{"formula": "TaHfS2Se2", "sg": "Pm", "xc": "optB88-vdW", "formation energy [eV/atom]": -1.35}
{"formula": "GaB5As6", "sg": "Cm", "xc": "DFT-r2SCAN", "mean distance from As to its 4 nearest neighbours [Å]": 2.142}
{"formula": "tetragonal CsO2", "case": "(100) surface, 4.5 Å thick film", "xc": "optB86b-vdW", "theoretical band gap [eV]": 0.00}
{"formula": "Ge2N2O", "sg": "Cmc21", "case": "(010) surface, 8.7 Å film", "xc": "DFT (LDA)", "theoretical band gap [eV]": 1.82}